Relaxed structures from a DFT study of the etch step (*Ge)2(*GeH)GeBr + Br(g) → (*Ge)2GeBr2 + *GeH• (Br• breaking the Ge-Ge dimer bond) on Ge(100)-(2×1), with one H on each dimer atom

They can include metastable forms and reference structures, such as a clean host or a free molecule. Learned potentials proposed many of the starting structures, and made any amorphous part.

A slab (Br2Ge56H23), relaxed in r2SCAN+rVV10 with the first 32 atoms held:
81
Lattice="11.3135 0 0 0 11.3135 0 0 0 25" pbc="T T F"
H 3.677 0.849 6.007
H 9.331 0.846 6
H 4.808 1.98 6.007
H 10.467 1.982 6
H 0.846 3.674 6
H 6.505 3.677 6.007
H 1.982 4.811 6
H 7.637 4.808 6.007
H 3.674 6.503 6
H 9.334 6.505 6.007
H 4.811 7.639 6
H 10.465 7.637 6.007
H 0.849 9.334 6.007
H 6.503 9.331 6
H 1.98 10.465 6.007
H 7.639 10.467 6
Ge 2.828 0 6.937
Ge 8.485 0 6.937
Ge 0 2.828 6.937
Ge 5.657 2.828 6.937
Ge 2.828 5.657 6.937
Ge 8.485 5.657 6.937
Ge 0 8.485 6.937
Ge 5.657 8.485 6.937
Ge 1.414 1.414 8.352
Ge 7.071 1.414 8.352
Ge 4.243 4.243 8.352
Ge 9.899 4.243 8.352
Ge 1.414 7.071 8.352
Ge 7.071 7.071 8.352
Ge 4.243 9.899 8.352
Ge 9.899 9.899 8.352
Ge 11.284 0.02 9.756
Ge 2.824 2.842 9.767
Ge 8.507 2.801 9.765
Ge 0.023 5.634 9.757
Ge 5.632 5.67 9.757
Ge 2.848 8.458 9.761
Ge 8.456 8.521 9.766
Ge 5.678 11.303 9.764
Ge 4.267 1.425 11.119
Ge 7.063 4.234 11.086
Ge 9.904 7.076 11.072
Ge 1.407 9.897 11.072
Ge 1.421 4.245 11.239
Ge 4.241 7.059 11.249
Ge 9.908 1.418 11.261
Ge 7.073 9.933 11.268
Ge 8.495 5.633 12.431
Ge 11.311 8.48 12.448
Ge 2.817 11.31 12.433
Ge 5.691 2.836 12.519
Ge 0.001 2.837 12.72
Ge 2.817 5.647 12.726
Ge 5.652 8.492 12.69
Ge 8.497 0.029 12.768
Ge 7.188 7.026 13.947
Ge 1.499 1.332 13.996
Ge 4.288 4.147 14.042
Ge 9.767 4.276 13.99
Ge 1.314 7.138 14.004
Ge 9.99 9.811 14.016
Ge 4.141 9.96 13.96
Ge 7.009 1.521 14.135
Ge 6.109 5.273 15.249
Ge 5.083 0.467 15.291
Ge 3.347 2.261 15.31
Ge 10.741 6.146 15.258
Ge 9.02 7.948 15.275
Ge 2.295 9.006 15.271
Ge 0.543 10.779 15.266
Ge 7.584 3.326 15.818
H 2.921 2.645 16.73
H 8.857 3.445 16.661
H 11.152 5.794 16.697
H 8.596 8.32 16.702
H 2.691 8.642 16.707
H 0.161 11.168 16.703
H 5.382 11.251 16.693
Br 5.282 6.312 17.175
Br 6.231 2.622 17.704

A slab (Br2Ge56H23, net moment 1 μB), relaxed in r2SCAN+rVV10 with the first 32 atoms held:
81
Lattice="11.3135 0 0 0 11.3135 0 0 0 25" pbc="T T F"
H 3.677 0.848 6.007
H 9.331 0.846 6
H 4.808 1.98 6.007
H 10.467 1.982 6
H 0.846 3.674 6
H 6.505 3.677 6.007
H 1.982 4.811 6
H 7.637 4.808 6.007
H 3.674 6.503 6
H 9.334 6.505 6.007
H 4.811 7.639 6
H 10.465 7.637 6.007
H 0.848 9.334 6.007
H 6.503 9.331 6
H 1.98 10.465 6.007
H 7.639 10.467 6
Ge 2.828 0 6.937
Ge 8.485 0 6.937
Ge 0 2.828 6.937
Ge 5.657 2.828 6.937
Ge 2.828 5.657 6.937
Ge 8.485 5.657 6.937
Ge 0 8.485 6.937
Ge 5.657 8.485 6.937
Ge 1.414 1.414 8.352
Ge 7.071 1.414 8.352
Ge 4.243 4.243 8.352
Ge 9.899 4.243 8.352
Ge 1.414 7.071 8.352
Ge 7.071 7.071 8.352
Ge 4.243 9.899 8.352
Ge 9.899 9.899 8.352
Ge 11.289 0.024 9.76
Ge 2.832 2.845 9.756
Ge 8.513 2.801 9.76
Ge 0.01 5.642 9.755
Ge 5.628 5.686 9.761
Ge 2.847 8.466 9.761
Ge 8.469 8.481 9.757
Ge 5.671 11.304 9.755
Ge 4.27 1.432 11.124
Ge 7.068 4.245 11.075
Ge 9.881 7.043 11.125
Ge 1.41 9.902 11.088
Ge 1.433 4.259 11.204
Ge 7.055 9.881 11.204
Ge 9.9 1.413 11.263
Ge 4.237 7.077 11.265
Ge 2.831 0.009 12.449
Ge 11.305 8.482 12.449
Ge 5.707 2.861 12.504
Ge 8.451 5.606 12.505
Ge 0.037 2.868 12.66
Ge 2.791 5.679 12.708
Ge 5.634 8.524 12.707
Ge 8.446 11.276 12.66
Ge 1.489 1.366 13.969
Ge 7.018 1.448 14.007
Ge 4.247 4.139 13.995
Ge 9.864 4.295 14.008
Ge 7.173 7.068 13.994
Ge 1.318 7.181 14.034
Ge 9.948 9.824 13.969
Ge 4.133 9.996 14.033
Ge 0.464 10.85 15.201
Ge 5.132 0.533 15.282
Ge 3.344 2.276 15.288
Ge 8.744 2.568 15.311
Ge 5.72 5.593 15.301
Ge 10.78 6.182 15.282
Ge 9.037 7.97 15.288
Ge 2.211 9.103 15.265
H 9.846 1.467 15.45
H 0.1 11.213 16.649
H 5.502 0.162 16.726
H 2.959 2.684 16.717
H 11.15 5.812 16.727
Br 4.368 6.934 16.652
H 8.628 8.356 16.716
H 2.446 8.869 16.761
Br 6.864 4.462 17.03

A slab (BrGe56H23), relaxed in r2SCAN+rVV10 with the first 32 atoms held:
80
Lattice="11.3135 0 0 0 11.3135 0 0 0 27.5" pbc="T T F"
H 3.677 0.849 6.007
H 9.331 0.846 6
H 4.808 1.98 6.007
H 10.467 1.982 6
H 0.846 3.674 6
H 6.505 3.677 6.007
H 1.982 4.811 6
H 7.637 4.808 6.007
H 3.674 6.503 6
H 9.334 6.505 6.007
H 4.811 7.639 6
H 10.465 7.637 6.007
H 0.849 9.334 6.007
H 6.503 9.331 6
H 1.98 10.465 6.007
H 7.639 10.467 6
Ge 2.828 0 6.937
Ge 8.485 0 6.937
Ge 0 2.828 6.937
Ge 5.657 2.828 6.937
Ge 2.828 5.657 6.937
Ge 8.485 5.657 6.937
Ge 0 8.485 6.937
Ge 5.657 8.485 6.937
Ge 1.414 1.414 8.352
Ge 7.071 1.414 8.352
Ge 4.243 4.243 8.352
Ge 9.899 4.243 8.352
Ge 1.414 7.071 8.352
Ge 7.071 7.071 8.352
Ge 4.243 9.899 8.352
Ge 9.899 9.899 8.352
Ge 11.292 0.022 9.759
Ge 8.509 2.805 9.758
Ge 2.807 2.851 9.758
Ge 0.021 5.635 9.756
Ge 5.634 5.679 9.758
Ge 2.849 8.464 9.758
Ge 8.463 8.507 9.758
Ge 5.679 11.293 9.755
Ge 4.242 1.413 11.083
Ge 7.072 4.241 11.082
Ge 9.9 7.072 11.083
Ge 1.414 9.899 11.086
Ge 1.41 4.242 11.25
Ge 7.071 9.903 11.25
Ge 9.9 1.413 11.257
Ge 4.242 7.072 11.253
Ge 2.829 -0.001 12.447
Ge 5.661 2.825 12.445
Ge 8.488 5.652 12.444
Ge 0 8.484 12.448
Ge 0.004 2.827 12.715
Ge 2.818 5.662 12.708
Ge 5.651 8.495 12.708
Ge 8.487 11.309 12.715
Ge 1.499 1.329 14.005
Ge 6.988 1.489 14.006
Ge 4.297 4.147 13.99
Ge 9.824 4.326 14.007
Ge 7.166 7.016 13.989
Ge 1.33 7.155 14.009
Ge 9.984 9.814 14.006
Ge 4.158 9.983 14.008
Ge 6.197 5.116 15.194
Ge 5.125 0.53 15.27
Ge 3.357 2.292 15.273
Ge 7.968 3.344 15.262
Ge 10.783 6.188 15.271
Ge 9.021 7.955 15.273
Ge 2.3 9.013 15.27
Ge 0.534 10.779 15.264
H 5.505 0.153 16.71
H 2.978 2.684 16.709
H 8.305 3.008 16.722
H 11.161 5.808 16.712
H 8.627 8.334 16.708
H 2.678 8.635 16.71
H 0.153 11.16 16.704
Br 5.597 5.716 17.383

A slab (Br2Ge56H23, net moment 1 μB), relaxed in r2SCAN+rVV10 with the first 32 atoms held:
81
Lattice="11.3135 0 0 0 11.3135 0 0 0 25" pbc="T T F"
H 3.677 0.849 6.007
H 9.331 0.846 6
H 4.808 1.98 6.007
H 10.467 1.982 6
H 0.846 3.674 6
H 6.505 3.677 6.007
H 1.982 4.811 6
H 7.637 4.808 6.007
H 3.674 6.503 6
H 9.334 6.505 6.007
H 4.811 7.639 6
H 10.465 7.637 6.007
H 0.849 9.334 6.007
H 6.503 9.331 6
H 1.98 10.465 6.007
H 7.639 10.467 6
Ge 2.828 0 6.937
Ge 8.485 0 6.937
Ge 0 2.828 6.937
Ge 5.657 2.828 6.937
Ge 2.828 5.657 6.937
Ge 8.485 5.657 6.937
Ge 0 8.485 6.937
Ge 5.657 8.485 6.937
Ge 1.414 1.414 8.352
Ge 7.071 1.414 8.352
Ge 4.243 4.243 8.352
Ge 9.899 4.243 8.352
Ge 1.414 7.071 8.352
Ge 7.071 7.071 8.352
Ge 4.243 9.899 8.352
Ge 9.899 9.899 8.352
Ge 11.293 0.02 9.759
Ge 2.825 2.844 9.759
Ge 8.512 2.801 9.757
Ge 0.008 5.641 9.753
Ge 5.63 5.684 9.763
Ge 2.85 8.463 9.759
Ge 8.47 8.488 9.759
Ge 5.672 11.305 9.753
Ge 4.266 1.428 11.12
Ge 7.073 4.24 11.077
Ge 9.885 7.048 11.12
Ge 1.415 9.898 11.086
Ge 1.42 4.251 11.211
Ge 7.062 9.893 11.211
Ge 9.902 1.412 11.256
Ge 4.238 7.075 11.265
Ge 2.831 0.003 12.451
Ge 5.69 2.864 12.494
Ge 8.449 5.623 12.494
Ge 11.311 8.482 12.45
Ge 0.035 2.845 12.674
Ge 2.791 5.667 12.698
Ge 5.647 8.522 12.698
Ge 8.469 11.279 12.674
Ge 1.495 1.343 13.991
Ge 6.985 1.435 13.999
Ge 4.271 4.171 13.997
Ge 9.878 4.329 13.999
Ge 7.143 7.044 13.996
Ge 1.325 7.164 14.02
Ge 9.971 9.819 13.991
Ge 4.15 9.989 14.02
Ge 0.512 10.802 15.238
Ge 5.111 0.533 15.292
Ge 3.347 2.3 15.272
Ge 8.653 2.66 15.297
Ge 5.915 5.4 15.337
Ge 10.781 6.202 15.292
Ge 9.014 7.967 15.272
Ge 2.272 9.041 15.274
H 9.681 1.632 15.811
H 5.499 0.159 16.729
H 2.965 2.688 16.707
H 11.155 5.815 16.729
H 8.624 8.349 16.707
H 2.592 8.722 16.737
H 0.132 11.181 16.678
Br 4.7 6.615 16.943
Br 7.802 3.512 17.324
